Q: What does r²SCAN give for La2FeAlO6 (C2/m) (remark: not the ground state)?
A: The lattice parameter a is 9.456 Å, the b is 5.452 Å and the lattice constant c is 5.500 Å.

Q: What does r²SCAN give for Sc4Mo4Cr15Co (R3m)?
A: The lattice parameter a is 9.688 Å and the lattice constant c is 12.00 Å.

Task: estimate the r²SCAN result for F substituting for O (next to 3 Hf) in PbHfO3 (P-1) (1 in 18).
Answer: lattice parameter a 4.009 Å, b 5.876 Å, lattice constant c 7.039 Å, mean dopant-site bond length (CN = 3) 2.254 Å and lattice volume change on a per-atom basis 2.136 %

Task: estimate the r²SCAN result for a Zn-for-Cu substitution (next to 6 Cu and 6 Ni) in CoNiCu2 (P-6m2) (25% Zn).
Answer: lattice parameter a 2.503 Å, lattice constant c 16.61 Å, mean dopant-site bond length (CN = 12) 2.504 Å and lattice volume change on a per-atom basis 1.730 %